non-crystalline In-Ga oxide of metal composition In:Ga = 2:1, O atom (bonded to 2 In and 2 Ga; 3.35 Å from the defect) at an O vacancy holding one H (charge +1; as H on metal; the missing O was bonded to 4 In; nearest metals In at 2.2 Å, In at 2.2 Å, In at 2.4 Å, In at 2.6 Å and In at 3.6 Å) by HSE06 on r²SCAN geometries (remark: such values missed their lab check; a learned potential made the glass; the sign means little, as η is near 1) → nuclear quadrupole coupling constant C_Q of ¹⁷O 3.07 MHz